Simulation summary

Crystal, Space group, System, Functional, Remark, Result
IrNiGe2Si2, R-3m, -, HISS, -, density of states within about 0.4 eV of the Fermi level 0.213 states/eV per atom
ScPtAl, No. 62, "neutral native aluminum interstitial, 24-site supercell", DFT-r2SCAN, -, density of states within about 0.4 eV of the Fermi level 0.477 states/eV per atom
Ag5Cu4, No. 146, "gold replacing silver (site 1 of 3), doped with 20% gold", vdW-DF-C09, -, density of states within about 0.4 eV of the Fermi level 0.279 states/eV per atom
La3TiBi5, No. 193, -, DFT-HSE06, doubtful, density of states within about 0.4 eV of the Fermi level 0.249 states/eV per atom
auricupride (AuCu3), -, "calcium replacing gold, 1 in every 8 substituted", DFT-r2SCAN, -, density of states within about 0.4 eV of the Fermi level 0.296 states/eV per atom
Hf4GeC2P, No. 187, "boron replacing carbon, 1 in every 8 substituted", DFT-HSE06, -, density of states within about 0.4 eV of the Fermi level 0.247 states/eV per atom
HfTiN, No. 156, -, DFT-PBEsol, -, density of states within about 0.4 eV of the Fermi level 0.775 states/eV per atom
Zr6RuTeSe, No. 174, -, DFT-HSE06, -, density of states within about 0.4 eV of the Fermi level 0.560 states/eV per atom; shear modulus (Hill average) 66.72 GPa; Young's modulus (Hill average) 170.5 GPa; highest zone-centre vibration of the computed cell 231.8 cm⁻¹; energy of mixing from Zr6RuTe2 and Zr6RuSe2 in the P-62m structure 0.352 meV/atom; Poisson's ratio (Hill average) 0.278
VMoMn4, F-43m, "neutral V vacancy, 24-atom cell", DFT-HSE06, -, density of states within about 0.4 eV of the Fermi level 0.819 states/eV per atom
PdTe2, No. 164, "gold replacing palladium, 1 in every 9 substituted", DFT-r2SCAN, -, density of states within about 0.4 eV of the Fermi level 0.469 states/eV per atom
Fe3Pt2Ni7, No. 123, -, BEEF-vdW, -, density of states within about 0.4 eV of the Fermi level 0.909 states/eV per atom; spin polarisation near the Fermi level -60.46 %; largest spin moment on one atom 3.013 μB
BaIrNiAs2, No. 119, "neutral barium-site vacancy, 25-site supercell", DFT (LDA), -, density of states within about 0.4 eV of the Fermi level 0.770 states/eV per atom